Zn₅CdS₃Te₃ in #156, neutral zinc-site vacancy (VZn) (site 5 of 5), periodic cell with 36 atoms
functional: DFT-LDA
average outward breathing displacement of the defect's nearest neighbours: 0.148 Å
maximum host-atom displacement Δr_max: 0.921 Å

TiHfS₆ in #6
functional: DFT-LDA
remark: doubtful: it includes the strain energy of another functional's geometry
ΔHf: -1.36 eV per atom